First-principles data

PdS6Br2 (space group P-1), +1% uniaxial strain along [001] by rev-vdW-DF2 -> calculated band-gap energy 0.94 eV
Ti9Hg3CN2 (space group P-3m1), on the lattice of Ti9Zn3CN2 by HISS -> calculated band-gap energy 0.00 eV
C$_{16}$H$_{4}$I$_{4}$P$_{4}$ (space group P$\bar{1}$), at 1.5 GPa by HSE06+D3(BJ) -> calculated band-gap energy 1.54 eV
C6H4BCl3N2S (space group C2/m) by r2SCAN+D3(BJ) -> calculated band-gap energy 2.15 eV